First-principles data

Compound; Space group; Theory; ΔHf [eV/atom]
CuZnV2O6; C2/c; r2SCAN+U; -1.97
TaSe; Pnma, orthorhombic; r2SCAN+rVV10; -0.55